DFT results

According to HSE06 on r2SCAN geometries, a Zn atom (bonded to 4 O; 3.75 Å from the defect) at an O vacancy holding one H (charge +1; as H on metal; the missing O was bonded to 2 Ga and 1 Zn; nearest metals Ga at 1.8 Å, Zn at 2.0 Å, Ga at 2.8 Å, In at 2.9 Å and In at 3.4 Å) in amorphous form of InGaZnO4 (remark: such values missed their lab check; a learned potential made the glass; includes a lasting rearrangement of the glass) has a ⁶⁷Zn quadrupolar coupling constant C_Q of 17.9 MHz.